First-principles data

| crystal | symmetry | case | functional | remark | result |
|---|---|---|---|---|---|
| MgCd2Cu2O5 | #8 | - | HISS | not the ground state | mean atomic volume 12 Å3/atom |
| Cs2PdSe2 | #71 | - | PBEsol | - | directionally averaged hole effective mass (harmonic mean) 1.029 mₑ |
| Mo2CrRuN4 | #164 | 18% unlike-species pairs, P-3m1 ordering | PBEsol | - | calculated electronic band gap 0.0 eV |
| ordered ZnGa1.5Al0.5In | #71 | - | vdW-DF-cx | - | mean density of states in a window of roughly ±0.2 eV centred on EF 0.338 states/eV per atom |
| Ag13In3 | #38 | +2% strain along [100], no Poisson relaxation | HISS | - | mean density of states in a window of roughly ±0.4 eV centred on EF 0.246 states/eV per atom |
| Ti2Zr2O | #123 | - | r2SCAN | - | incompressibility 143 GPa |
| PdPt3Ge8 | #221 | at the lattice parameters of PdPt3Sn8 | r2SCAN | - | reflectivity R(λ = 589 nm) 70.55 %; optical constant k at λ = 589 nm 4.145; optical constant k at λ = 193 nm 2.096 |
| KIBr2 | #166 | - | r2SCAN | - | effective mass of electrons 0.72 mₑ |
| Hf2CSe MAX phase | - | under biaxial strain of +1.6% in the (0001) plane | r2SCAN | - | mean density of states in a window of roughly ±0.2 eV centred on EF 0.171 states/eV per atom; elastic strain energy 8.565 meV per atom; half-trace of the in-plane stress tensor (compression negative) 5.359 GPa |
| As2SbTe3 | #164 | - | rev-vdW-DF2 | - | heat of formation 0.0 eV/atom |
| C2H12Ga2N2 | #14 | +0.75% [001]/[010] shear strain | r²SCAN+D3(BJ) | doubtful | directionally averaged hole effective mass (harmonic mean) 3.606 mₑ |
| MnRu2PtNi4 | #123 | - | LDA | - | orbital moment m_orb of the most strongly magnetic element 0.039 μB; isotropic Poisson ratio (VRH) 0.305; polycrystalline P-wave velocity 5.960 km/s; S-wave velocity of the polycrystalline material 3.158 km/s; Debye temperature from elastic wave velocities 464.7 K |
| ZrRuCo4 | #216 | - | r2SCAN | doubtful: it includes the strain energy of another functional's geometry | heat of formation -0.2 eV/atom |
| α-N | Pa-3 | started as Pa-3 | PET-MAD-S 1.6+D3(BJ) (machine-learned potential) | - | total energy with respect to the R-3c structure 0.70 meV per atom |
| MgCdZnHgTe4 | Pmm2 | +2% uniaxial strain along [010], other dimensions held | HSE06 | - | calculated electronic band gap 1.4 eV |
| Fe5Ni7 | #12 | - | r2SCAN | - | magnetic moment 1.6 Bohr magnetons per atom |